Computed values

According to r²SCAN+D4, C6H8N2O2 (P2_1/c, monoclinic) (+2.4% biaxial strain in the (001) plane) has a hole mass (harmonic mean over directions) of 3.036 m_e.
At the r²SCAN+D3(BJ) level, MgSn3O4 (P4mm) (at 2 GPa) shows a hole mass (harmonic mean over directions) of 1.026 m_e.
According to DFT-PBEsol, Na2PbSiSe4 (I-42m, tetragonal) has a hole mass (harmonic mean over directions) of 0.392 m_e and a median energy of the optical transitions of 4.187 eV.
According to optPBE-vdW, LaVSe4 (I4_1/a, tetragonal) has a hole mass (harmonic mean over directions) of 1.228 m_e, a shear modulus (Hill average) of 12.52 GPa, a Young's modulus (Hill average) of 34.73 GPa, an elastic constant C11 of 72.28 GPa and an elastic constant C12 of 42.87 GPa.